FeAl₂B₂ (iron aluminum boride) (P4/mbm); PBEsol; bulk modulus 207 GPa
tetrachlorosilane (SiCl₄) (C2/c); DD-r2SCANH; calculated smallest direct gap 9.739 eV; median energy of the optical transitions 14.61 eV
Rh₂Al₂Si (rhodium aluminum silicide) (P3̄m1), on the lattice of Co2Al2Si; r²SCAN; density of states within about 0.2 eV of the Fermi level 0.314 states/eV per atom; shear modulus (Hill average) 112.0 GPa; Young's modulus (Hill average) 302.9 GPa; elastic constant C11 482.5 GPa; elastic constant C12 300.0 GPa; elastic constant C13 243.3 GPa
Cu₃Pd₃C₂ (copper palladium carbide) (R32); PET-OMat-S (machine-learned potential) (remark: without LO-TO splitting); highest zone-center phonon 582 cm-1
diplatinum silicide (Pt₂Si) (P6̄2m), +4.5% shear strain between [1-100] and [0001]; LDA; density of states within about 0.2 eV of the Fermi level 0.214 states/eV per atom
Ti-Mo-Co-Pt compound TiMoCo₅Pt (Pmm2); PBEsol; elastic Debye temperature 537.5 K
manganese distannide (MnSn₂) (I4/mcm), +2.4% uniaxial strain along [001]; PBEsol; energy relative to the unstrained cell 5.515 meV/atom; uniaxial stress, positive in tension 3.793 GPa
Heusler Co2MnGa (Fm-3m), -0.8% uniaxial strain along [110]; PBEsol; magnetic moment 1.02 μB/atom [lab value: unstrained Co2MnGa (L21, Fm-3m): saturation moment per atom 1.01 μB (spontaneous magnetisation at 4.2 or 5 K)]
Ti-Nb-W-Ru compound Ti₂Nb₂WRu₃ (P4mm); HSE06; formation energy -0.54 eV/atom
C₇H₈S (P2₁); HSE06+D3(BJ); calculated band gap 4.67 eV
Cd₃SiO (Imma), on the lattice of Ca3SiO; LDA; density of states within about 0.2 eV of the Fermi level 0.211 states/eV per atom
Sr₃AsClBr₂ (P4/mmm); PBEsol; bulk modulus 33 GPa
Ag₃NbSeTe₃ (R3m); PBEsol; lowest optical phonon at the zone centre (negative if imaginary) 38.82 cm⁻¹; mean electronic relative permittivity 7.586; long-wavelength refractive index (mean over directions) 2.754
HfZrSeO₅ (Pm); HSE06+D3; calculated smallest direct gap 2.046 eV
LiVSe2 (R3m), -0.75% biaxial strain in the (0001) plane; LDA; volume 15.7 Å³/atom
GaB4As3P2 (R3m); HSE06; calculated band gap 0.00 eV
titanium(III) chloride (TiCl₃), 2D sheet; HSEsol (remark: doubtful: this k-mesh is coarse for a metal); electron affinity 4.41 eV
Ag-Cu compound Ag₂Cu₃ (R3̄m), on the lattice of Rh2Cu3; r2SCAN+rVV10; density of states within about 0.2 eV of the Fermi level 0.260 states/eV per atom
α-sodium monouranate; r²SCAN; lowest optical phonon at the zone centre (negative if imaginary) 57.81 cm⁻¹; mean electronic relative permittivity 3.577; long-wavelength refractive index (mean over directions) 1.891
titanium trisulphide (TiS₃) (P2₁/m), +5.4% shear strain between [100] and [010]; PET-OMat-S+D3(BJ) (machine-learned potential); energy relative to the unstrained cell 5.365 meV/atom; shear stress 1.780 GPa
NaCdCl₃ (sodium cadmium chloride) (R3̄); MACE-MPA-0 (machine-learned potential); lowest optical phonon at the zone centre (negative if imaginary) 52.52 cm⁻¹
Ba₂Pt₄CuGe₃ (barium platinum copper germanide) (P4̄m2); r²SCAN; volume 20.6 Å³/atom
Ti-Cu-Ni compound Ti₁₂Cu₃Ni (I4/mmm); AM05; calculated band gap 0.00 eV
LaLuGeN₂O₂ (P3m1); MACE-MPA-0 (machine-learned potential) (remark: without LO-TO splitting); highest zone-center phonon 951 cm-1